Calculated properties

Formula, Space group, Functional, Remark, Mixing energy relative to Pd6SeS and Pd6TeS in the Amm2 structure [meV per atom]
orthorhombic Pd12TeSeS2, "Imm2, #44", SOGGA, doubtful: it includes the strain energy of another functional's geometry, -1.846